DFT results

At the MACE-MPA-0 (machine-learned potential) level, Ti2ZrHfO8 [P1] shows an energy of mixing from ZrTiO4 and HfTiO4 in the Pc structure of 0.713 meV/atom.